Computed values

Crystal & Space group & System & Functional & Remark & Result & experimental value \\
\hline
Al$_{2}$Nb$_{3}$ & P4/mbm & under 10 GPa & DFT-PBEsol & - & R(589 nm) 53.01 %; 589 nm refractive index 3.720; extinction coefficient k at 589 nm 3.064; 193 nm refractive index 1.546; extinction coefficient k at 193 nm 1.776 & - \\
WV$_{2}$HfO$_{10}$ & P4 & - & DFT-r2SCAN & doubtful: two programs disagree under PBEsol & R(589 nm) 20.14 %; extinction coefficient k at 193 nm 1.093 & - \\
La$_{2}$RbCsO$_{4}$ & P$\bar{6}$m2 & [1$\bar{1}$00] axis strained uniaxially by -1% & HSE06+BSE & - & R(589 nm) 11.96 %; 589 nm refractive index 2.057 & - \\
InB$_{3}$NP$_{3}$ & Pm & - & DFT-r2SCAN & - & R(589 nm) 32.26 %; 193 nm refractive index 1.605; extinction coefficient k at 193 nm 2.056 & - \\
TiAlO3 & Pnma & +1.5% biaxial strain in the (001) plane & DFT-PBEsol & - & R(589 nm) 13.04 %; 589 nm refractive index 2.088; extinction coefficient k at 589 nm 0.262; 193 nm refractive index 2.377; extinction coefficient k at 193 nm 1.355 & - \\
Pd6Cu2B & Fm-3m & +1% biaxial strain in the (001) plane & DFT-r2SCAN & - & R(589 nm) 62.11 %; 589 nm refractive index 2.205; extinction coefficient k at 589 nm 3.607; 193 nm refractive index 1.450; extinction coefficient k at 193 nm 1.473 & - \\
Se & R$\bar{3}$m & under 1.5 GPa & r2SCAN+D3(BJ) & doubtful: the result may have an error that comes from the set-up or the analysis & R(589 nm) 40.05 %; 589 nm refractive index 2.773; extinction coefficient k at 589 nm 2.066 & Se (amorphous, glassy) at ambient pressure: refractive index = 2.78 (at 589.3 nm) \\
FePdP & P4/nmm & - & r2SCAN-L & - & R(589 nm) 47.26 %; 589 nm refractive index 3.358; extinction coefficient k at 589 nm 2.545; 193 nm refractive index 1.987; extinction coefficient k at 193 nm 1.520 & - \\
RuScSr$_{2}$O$_{6}$ & P$\bar{1}$ & - & DFT-PBEsol & - & R(589 nm) 27.74 %; 589 nm refractive index 3.009; extinction coefficient k at 589 nm 0.765; 193 nm refractive index 2.220; extinction coefficient k at 193 nm 1.295 & - \\
CrMn3Ni2 & Amm2 & - & DFT-PBEsol & - & R(589 nm) 72.55 %; 589 nm refractive index 3.790; 193 nm refractive index 0.891 & - \\
CsCl-type GeTe & - & - & DFT-PBEsol & - & R(589 nm) 75.65 %; 589 nm refractive index 2.750; extinction coefficient k at 589 nm 5.578; 193 nm refractive index 0.618; extinction coefficient k at 193 nm 2.386 & GeTe (R3m): refractive index = 6 \\
Sb$_{4}$GaN$_{4}$As & I$\bar{4}$m2 & - & DFT-r2SCAN & - & R(589 nm) 37.40 %; 589 nm refractive index 2.688; extinction coefficient k at 193 nm 1.720 & - \\